Computed values

At the r²SCAN level, trigonal Mg3Zr2Cu4 (No. 164) shows a V/N of 16.6 Å³/atom.

At the r²SCAN level, tetragonal Rh4Sb (No. 87) shows a V/N of 14.8 Å³/atom.

At the r²SCAN level, monoclinic NaCr3V2Se8 (No. 12) shows a V/N of 21.1 Å³/atom.

According to r²SCAN, Hf2Pd2Au (Cmcm) has a V/N of 17.9 Å³/atom.